Relaxed structures from a DFT study of Sb on Al's site at the Sb core of the 90° Shockley partial in AlSb (F-43m)

They can include metastable forms and reference structures, such as a clean host or a free molecule. Learned potentials proposed many of the starting structures, and made any amorphous part.

The defect in the dipole's cell (Al287Sb289, charge -1, net moment 1 μB), relaxed in r2SCAN:
576
Lattice="21.3824 -21.4636 0.0156 23.9224 21.4636 -0.0279 0 0 17.4789" pbc="T T T"
Al 24.758 -17.438 0.046
Sb 24.639 -14.763 0.027
Sb 17.073 -14.746 0.043
Al 19.602 -13.852 0.038
Al 27.125 -13.829 0.011
Sb 11.963 -11.188 0.043
Sb 19.563 -11.171 0.026
Al 14.499 -10.267 0.017
Al 22.09 -10.281 0.015
Sb 22.121 -7.601 0.008
Al 9.375 -6.672 0.034
Al 17.092 -6.691 0.01
Sb 39.427 -4.074 0.005
Sb 9.284 -3.993 0.039
Sb 17.223 -4.014 0
Al 4.186 -3.126 0.042
Al 19.787 -3.123 -0.003
Al 38.973 0.386 0.043
Sb 8.317 3.117 0
Sb 38.59 3.072 0.039
Sb 15.645 3.266 -0.008
Al 33.316 3.927 0.038
Al 41.104 4.037 0.036
Al 18.134 4.091 -0.005
Sb 33.334 6.636 0.02
Sb 18.207 6.746 -0.005
Sb 25.691 6.714 -0.008
Al 20.704 7.634 -0.009
Al 28.23 7.595 -0.003
Al 35.88 7.561 0.025
Sb 20.722 10.303 -0.001
Sb 28.269 10.278 0.004
Al 15.719 11.127 0.003
Al 23.231 11.191 -0.003
Al 30.802 11.172 0.017
Sb 15.683 13.781 0.031
Sb 23.19 13.864 0.004
Sb 30.775 13.857 0.011
Al 18.159 14.724 -0.006
Al 25.703 14.757 0.007
Sb 25.594 17.431 0.012
Al 20.513 18.327 0.023
Sb 22.262 -18.34 0.056
Al 34.601 -3.367 0.086
Sb 3.825 -0.457 0.136
Sb 41.546 -0.465 0.089
Al 8.676 0.428 0.081
Al 1.287 0.456 0.083
Al 15.101 0.679 0.321
Sb 34.945 -0.758 0.357
Al 12.741 0.665 1.413
Sb 13.325 -3.894 2.032
Sb 37.345 -0.534 1.977
Al 13.263 -6.599 2.132
Al 38.135 -3.112 2.133
Sb 31.257 -0.51 2.081
Al 26.476 0.46 2.085
Sb 11.95 3.174 2.066
Al 14.394 4.154 2.148
Al 9.482 7.627 2.121
Sb 18.497 -18.324 2.238
Al 21.013 -17.422 2.239
Sb 20.879 -14.749 2.22
Sb 28.372 -14.73 2.178
Al 15.759 -13.897 2.228
Al 23.393 -13.858 2.209
Sb 15.751 -11.192 2.211
Sb 23.342 -11.183 2.197
Sb 30.826 -11.188 2.159
Al 33.346 -10.368 2.167
Al 18.291 -10.281 2.212
Al 25.851 -10.282 2.19
Al 10.698 -10.238 2.225
Sb 33.322 -7.727 2.159
Sb 18.329 -7.591 2.211
Sb 25.869 -7.61 2.18
Sb 10.711 -7.524 2.215
Al 35.812 -6.859 2.248
Al 20.872 -6.702 2.195
Al 28.381 -6.731 2.164
Sb 28.468 -4.055 2.155
Sb 5.502 -4 2.234
Sb 21.005 -4.02 2.194
Al 30.977 -3.189 2.151
Al 15.969 -3.066 2.164
Al 23.549 -3.11 2.169
Sb 23.909 -0.443 2.153
Al 19.043 0.45 2.21
Al 42.837 0.478 2.211
Sb 4.62 3.112 2.213
Sb 19.301 3.125 2.181
Sb 26.84 3.126 2.152
Al 37.179 3.845 2.202
Al 21.809 4.038 2.177
Al 29.424 3.985 2.153
Al 7.079 4.074 2.158
Sb 37.144 6.584 2.213
Sb 21.927 6.715 2.177
Sb 29.511 6.678 2.172
Sb 14.459 6.796 2.177
Al 16.97 7.618 2.18
Al 24.444 7.617 2.178
Al 32.066 7.558 2.211
Sb 16.976 10.274 2.187
Sb 24.485 10.295 2.185
Sb 32.095 10.267 2.2
Al 19.465 11.189 2.183
Al 27.008 11.192 2.188
Sb 19.418 13.861 2.183
Sb 26.983 13.874 2.195
Al 21.92 14.746 2.188
Al 29.509 14.781 2.201
Sb 21.805 17.417 2.188
Al 24.297 18.325 2.193
Sb 23.97 21.001 2.213
Sb 35.748 -4.22 2.307
Al 8.028 -3.045 2.264
Sb 16.552 -0.447 2.255
Al 5.135 0.459 2.292
Sb 34.536 2.987 2.261
Sb 7.731 -0.37 2.436
Al 33.755 0.389 2.421
Sb 12.779 -0.406 3.943
Al 30.088 0.439 4.248
Sb 39.145 0.375 4.236
Al 29.582 -10.33 4.348
Sb 29.567 -7.678 4.348
Al 32.087 -6.894 4.343
Sb 32.075 -4.261 4.314
Sb 39.442 -3.977 4.326
Al 27.282 -3.13 4.337
Al 12.169 -3.002 4.276
Sb 27.576 -0.459 4.317
Sb 15.56 3.115 4.312
Al 25.586 4.034 4.342
Al 10.75 4.12 4.277
Sb 10.733 6.776 4.293
Sb 22.265 -18.335 4.426
Al 24.767 -17.435 4.413
Sb 24.637 -14.764 4.395
Sb 17.089 -14.745 4.412
Al 19.618 -13.851 4.405
Al 27.136 -13.868 4.379
Sb 11.963 -11.193 4.404
Sb 19.571 -11.174 4.391
Sb 27.078 -11.202 4.37
Al 22.096 -10.284 4.382
Al 14.488 -10.233 4.383
Sb 22.125 -7.608 4.373
Sb 14.506 -7.522 4.353
Al 17.069 -6.657 4.393
Al 24.643 -6.703 4.363
Al 9.457 -6.548 4.406
Sb 17.167 -3.968 4.397
Sb 24.762 -4.028 4.352
Sb 9.49 -3.816 4.412
Al 4.154 -3.134 4.408
Al 19.756 -3.103 4.376
Sb 3.798 -0.461 4.41
Sb 20.149 -0.442 4.445
Al 15.279 0.427 4.413
Al 1.272 0.462 4.412
Al 22.705 0.462 4.373
Sb 23.045 3.131 4.356
Sb 30.665 3.078 4.365
Sb 38.611 3.212 4.438
Sb 8.256 3.255 4.375
Al 33.293 3.918 4.441
Al 18.061 4.016 4.357
Al 41.18 4.045 4.407
Sb 33.325 6.628 4.417
Sb 18.174 6.691 4.363
Sb 25.708 6.716 4.354
Al 13.227 7.65 4.358
Al 20.676 7.602 4.361
Al 28.247 7.61 4.353
Al 35.874 7.555 4.387
Sb 13.219 10.297 4.356
Sb 20.707 10.278 4.363
Sb 28.296 10.301 4.366
Al 15.736 11.135 4.377
Al 23.216 11.178 4.369
Al 30.833 11.217 4.378
Sb 15.716 13.787 4.398
Sb 23.176 13.853 4.376
Sb 30.843 13.924 4.377
Al 25.687 14.748 4.377
Al 18.17 14.79 4.354
Sb 25.568 17.423 4.383
Al 20.576 18.304 4.393
Al 34.51 -3.324 4.493
Sb 41.896 -0.465 4.515
Al 8.844 0.667 4.717
Sb 34.042 -0.689 4.902
Al 11.201 0.655 5.797
Sb 31.419 -0.673 6.26
Sb 11.926 3.17 6.443
Sb 30.836 -11.183 6.532
Sb 25.859 -7.619 6.548
Al 28.373 -6.755 6.535
Sb 28.438 -4.09 6.524
Sb 21.015 -4.027 6.547
Sb 13.315 -3.891 6.55
Al 30.955 -3.294 6.488
Al 23.556 -3.116 6.541
Sb 23.917 -0.451 6.549
Al 26.436 0.481 6.517
Sb 19.275 3.115 6.546
Sb 26.821 3.142 6.536
Al 14.417 4.044 6.51
Al 21.797 4.023 6.536
Al 29.389 4.026 6.526
Sb 14.447 6.712 6.524
Sb 21.922 6.704 6.542
Sb 29.497 6.709 6.547
Al 9.491 7.622 6.494
Al 16.949 7.594 6.547
Al 24.442 7.603 6.539
Sb 24.481 10.282 6.549
Al 19.458 11.185 6.54
Sb 19.417 13.861 6.534
Sb 18.503 -18.311 6.647
Al 21.021 -17.419 6.62
Sb 20.88 -14.745 6.597
Sb 28.373 -14.72 6.579
Al 23.395 -13.86 6.584
Al 15.807 -13.841 6.595
Sb 15.772 -11.152 6.566
Sb 23.339 -11.185 6.571
Al 18.311 -10.268 6.575
Al 25.847 -10.289 6.553
Al 33.346 -10.326 6.554
Al 10.699 -10.243 6.587
Sb 33.333 -7.678 6.552
Sb 18.345 -7.588 6.561
Sb 10.71 -7.529 6.586
Al 35.839 -6.832 6.593
Al 20.885 -6.702 6.558
Al 13.258 -6.599 6.559
Sb 35.8 -4.184 6.63
Sb 5.475 -4.033 6.581
Al 38.224 -3.173 6.554
Al 7.989 -3.068 6.578
Al 15.925 -3.033 6.605
Sb 37.908 -0.474 6.631
Al 4.913 0.448 6.638
Al 18.831 0.456 6.615
Sb 4.612 3.124 6.588
Sb 34.726 3.106 6.638
Al 7.082 4.083 6.587
Sb 37.199 6.707 6.58
Al 32.051 7.584 6.582
Sb 16.968 10.258 6.561
Sb 32.089 10.285 6.568
Al 27.004 11.174 6.552
Sb 26.971 13.854 6.557
Al 21.924 14.742 6.568
Al 29.495 14.755 6.557
Sb 21.816 17.415 6.586
Al 24.31 18.332 6.581
Sb 24.081 21.018 6.629
Sb 7.398 -0.447 6.671
Al 42.954 0.515 6.725
Al 37.268 4.021 6.661
Sb 16.222 -0.362 6.772
Al 35.38 0.506 6.838
Sb 11.161 -0.433 8.308
Al 30.346 0.44 8.542
Al 11.799 -3.031 8.638
Sb 27.747 -0.453 8.627
Al 10.759 4.104 8.639
Sb 27.089 -11.161 8.741
Al 29.6 -10.297 8.717
Sb 14.539 -7.569 8.722
Sb 22.123 -7.597 8.749
Sb 29.603 -7.636 8.72
Al 32.113 -6.785 8.732
Al 17.092 -6.69 8.749
Al 24.647 -6.699 8.736
Sb 32.148 -4.127 8.708
Sb 39.455 -4.075 8.744
Sb 17.222 -4.013 8.739
Sb 24.773 -4.019 8.727
Al 19.786 -3.122 8.736
Al 27.301 -3.114 8.706
Sb 20.162 -0.461 8.731
Al 22.686 0.467 8.713
Sb 8.317 3.118 8.74
Sb 23.029 3.133 8.726
Sb 30.698 3.102 8.681
Sb 15.645 3.265 8.73
Al 25.569 4.039 8.721
Al 18.134 4.09 8.733
Sb 18.208 6.746 8.732
Sb 25.691 6.716 8.731
Sb 10.723 6.757 8.677
Al 13.228 7.606 8.707
Al 20.704 7.638 8.725
Al 28.23 7.597 8.738
Sb 13.219 10.257 8.708
Sb 20.72 10.309 8.727
Sb 28.268 10.28 8.744
Al 15.721 11.137 8.744
Al 23.232 11.188 8.738
Al 18.172 14.723 8.73
Al 25.705 14.755 8.749
Sb 22.273 -18.336 8.809
Al 24.768 -17.433 8.791
Sb 24.646 -14.757 8.769
Sb 17.08 -14.733 8.79
Al 19.61 -13.845 8.782
Al 27.132 -13.822 8.752
Sb 11.961 -11.177 8.779
Sb 19.567 -11.164 8.767
Al 14.499 -10.263 8.756
Al 22.094 -10.276 8.756
Al 9.374 -6.671 8.773
Sb 9.282 -3.992 8.778
Al 34.647 -3.286 8.84
Al 4.19 -3.128 8.788
Sb 41.647 -0.46 8.809
Al 8.673 0.429 8.823
Al 39.118 0.437 8.835
Sb 38.606 3.095 8.808
Al 33.307 3.938 8.795
Al 41.122 4.054 8.798
Sb 33.331 6.645 8.762
Al 35.875 7.575 8.769
Al 30.802 11.172 8.757
Sb 15.69 13.795 8.773
Sb 23.193 13.86 8.75
Sb 30.774 13.858 8.751
Sb 25.597 17.43 8.76
Al 20.543 18.323 8.762
Sb 3.854 -0.457 8.892
Al 1.328 0.464 8.867
Al 15.101 0.678 9.059
Sb 35.083 -0.697 9.176
Al 12.741 0.664 10.15
Sb 13.325 -3.893 10.771
Sb 31.291 -0.505 10.807
Al 26.473 0.463 10.824
Sb 11.95 3.173 10.804
Sb 28.376 -14.726 10.919
Sb 23.345 -11.181 10.937
Sb 30.834 -11.18 10.898
Al 33.353 -10.357 10.906
Al 25.853 -10.278 10.929
Sb 33.34 -7.713 10.898
Sb 25.874 -7.606 10.919
Al 20.872 -6.7 10.934
Al 28.387 -6.725 10.902
Al 13.263 -6.598 10.871
Sb 21.004 -4.018 10.933
Sb 28.479 -4.05 10.891
Al 30.992 -3.183 10.886
Al 38.243 -3.163 10.939
Al 15.969 -3.065 10.904
Al 23.547 -3.108 10.907
Sb 37.781 -0.545 10.897
Sb 23.907 -0.441 10.893
Al 19.042 0.45 10.95
Sb 19.301 3.125 10.919
Sb 26.838 3.128 10.892
Al 21.808 4.041 10.915
Al 29.422 3.988 10.896
Al 7.082 4.077 10.9
Al 14.394 4.153 10.887
Sb 37.139 6.606 10.947
Sb 21.925 6.719 10.914
Sb 29.51 6.681 10.912
Sb 14.459 6.794 10.915
Al 9.485 7.633 10.86
Al 16.97 7.616 10.918
Al 24.443 7.617 10.918
Sb 16.977 10.271 10.924
Sb 24.484 10.295 10.927
Sb 32.094 10.269 10.941
Al 19.468 11.182 10.918
Al 27.007 11.192 10.929
Sb 19.423 13.849 10.921
Sb 26.982 13.873 10.939
Al 21.919 14.749 10.932
Al 29.509 14.78 10.943
Sb 21.803 17.42 10.944
Al 24.294 18.328 10.94
Sb 18.5 -18.325 10.995
Al 21.01 -17.42 10.986
Sb 20.881 -14.746 10.963
Al 15.756 -13.887 10.973
Al 23.394 -13.856 10.95
Sb 15.751 -11.184 10.951
Al 18.292 -10.277 10.953
Al 10.697 -10.235 10.967
Sb 18.33 -7.588 10.95
Sb 10.711 -7.521 10.955
Al 35.828 -6.824 10.991
Sb 35.799 -4.176 11.049
Sb 5.503 -4.001 10.98
Al 8.029 -3.046 11.007
Sb 16.551 -0.447 10.995
Al 42.825 0.469 10.999
Sb 34.546 3.012 11.01
Sb 4.624 3.113 10.959
Al 37.195 3.88 10.979
Al 32.066 7.56 10.956
Sb 23.964 21.002 10.966
Al 5.143 0.46 11.052
Sb 7.737 -0.371 11.183
Al 33.78 0.415 11.181
Sb 12.779 -0.406 12.682
Sb 32.084 -4.265 13.046
Al 12.17 -3.002 13.016
Sb 27.583 -0.458 13.05
Al 30.097 0.441 12.969
Al 39.052 0.445 13.046
Al 10.751 4.117 13.016
Sb 10.731 6.772 13.032
Sb 17.08 -14.752 13.149
Sb 24.635 -14.765 13.135
Al 19.606 -13.855 13.144
Al 27.134 -13.869 13.118
Sb 11.962 -11.188 13.144
Sb 19.568 -11.177 13.131
Sb 27.077 -11.203 13.109
Al 22.093 -10.286 13.121
Al 29.581 -10.331 13.087
Al 14.488 -10.23 13.124
Sb 29.568 -7.679 13.086
Sb 22.125 -7.608 13.112
Sb 14.506 -7.52 13.093
Al 32.089 -6.897 13.079
Al 17.069 -6.656 13.133
Al 24.643 -6.703 13.1
Al 9.457 -6.549 13.147
Sb 39.464 -4.072 13.127
Sb 17.166 -3.967 13.137
Sb 24.762 -4.027 13.088
Al 19.755 -3.102 13.116
Al 27.282 -3.129 13.069
Al 22.703 0.464 13.112
Sb 15.561 3.114 13.051
Sb 23.043 3.133 13.095
Sb 30.669 3.08 13.104
Sb 38.591 3.104 13.145
Sb 8.257 3.253 13.115
Al 18.061 4.015 13.096
Al 25.584 4.034 13.082
Al 41.114 4.032 13.14
Sb 18.174 6.69 13.102
Sb 25.707 6.717 13.095
Al 13.224 7.643 13.096
Al 20.676 7.601 13.1
Al 28.247 7.609 13.095
Al 35.875 7.562 13.13
Sb 13.213 10.288 13.095
Sb 20.706 10.276 13.104
Sb 28.296 10.301 13.107
Al 15.729 11.12 13.113
Al 23.214 11.179 13.111
Al 30.833 11.217 13.119
Sb 15.709 13.766 13.133
Sb 23.173 13.855 13.12
Sb 30.844 13.923 13.118
Al 18.176 14.727 13.113
Al 25.684 14.749 13.12
Sb 25.563 17.424 13.129
Al 20.544 18.335 13.129
Sb 22.263 -18.339 13.17
Al 24.763 -17.437 13.156
Sb 9.491 -3.818 13.154
Al 34.519 -3.324 13.231
Al 4.149 -3.134 13.151
Sb 3.783 -0.462 13.159
Sb 41.606 -0.455 13.166
Sb 20.148 -0.441 13.185
Al 15.278 0.427 13.153
Al 1.248 0.453 13.171
Al 33.298 3.92 13.193
Sb 33.326 6.63 13.161
Al 8.848 0.665 13.461
Sb 34.035 -0.695 13.65
Al 11.205 0.655 14.539
Sb 31.409 -0.68 14.988
Al 30.946 -3.302 15.212
Sb 37.928 -0.481 15.244
Sb 11.927 3.169 15.183
Al 14.418 4.043 15.25
Al 9.489 7.617 15.232
Sb 20.867 -14.758 15.333
Sb 28.37 -14.723 15.319
Al 23.383 -13.868 15.321
Al 15.8 -13.843 15.328
Sb 15.771 -11.154 15.305
Sb 23.332 -11.192 15.309
Sb 30.831 -11.189 15.271
Al 18.309 -10.269 15.313
Al 25.841 -10.294 15.291
Al 33.341 -10.334 15.293
Al 10.7 -10.246 15.329
Sb 33.325 -7.689 15.29
Sb 18.345 -7.589 15.3
Sb 25.854 -7.624 15.286
Sb 10.711 -7.532 15.328
Al 35.834 -6.852 15.326
Al 28.368 -6.761 15.271
Al 20.884 -6.702 15.296
Al 13.259 -6.6 15.3
Sb 28.43 -4.094 15.256
Sb 5.475 -4.034 15.32
Sb 21.016 -4.027 15.285
Sb 13.316 -3.892 15.29
Al 38.203 -3.161 15.295
Al 7.989 -3.07 15.318
Al 23.557 -3.116 15.278
Al 15.926 -3.033 15.346
Sb 23.919 -0.451 15.286
Al 26.44 0.48 15.25
Sb 4.613 3.122 15.327
Sb 19.274 3.115 15.286
Sb 26.821 3.141 15.274
Al 21.796 4.023 15.277
Al 29.389 4.023 15.264
Al 37.288 4.009 15.338
Al 7.081 4.081 15.326
Sb 14.446 6.709 15.263
Sb 21.92 6.704 15.283
Sb 29.498 6.706 15.288
Sb 37.196 6.697 15.316
Al 16.948 7.59 15.286
Al 24.441 7.602 15.28
Al 32.053 7.584 15.323
Sb 16.967 10.251 15.299
Sb 24.48 10.281 15.289
Sb 32.089 10.284 15.31
Al 19.461 11.167 15.29
Al 27.003 11.173 15.292
Sb 19.421 13.836 15.296
Sb 26.971 13.853 15.297
Al 21.913 14.755 15.306
Al 29.494 14.754 15.297
Sb 21.795 17.431 15.32
Al 24.29 18.337 15.319
Sb 23.969 21.015 15.35
Sb 18.473 -18.334 15.363
Al 20.991 -17.435 15.352
Sb 35.795 -4.21 15.363
Sb 7.397 -0.449 15.412
Al 4.912 0.446 15.376
Al 18.831 0.457 15.356
Al 42.786 0.457 15.377
Sb 34.742 3.083 15.373
Sb 16.221 -0.362 15.512
Al 35.441 0.479 15.54
Sb 11.164 -0.434 17.049
Al 30.343 0.437 17.281
Sb 32.1 -4.155 17.442
Al 27.3 -3.118 17.443
Al 11.8 -3.032 17.378
Sb 27.745 -0.457 17.362
Sb 30.702 3.097 17.418
Al 10.759 4.102 17.379
Sb 10.721 6.754 17.416
Al 13.227 7.603 17.446
Sb 13.215 10.252 17.447
Sb 27.08 -11.17 17.48
Al 29.591 -10.309 17.455
Sb 29.586 -7.651 17.459
Sb 14.539 -7.573 17.462
Al 32.093 -6.809 17.468
Al 24.645 -6.702 17.474
Sb 24.772 -4.021 17.465
Sb 20.164 -0.462 17.47
Al 22.689 0.465 17.451
Sb 23.029 3.132 17.465
Al 25.57 4.037 17.46
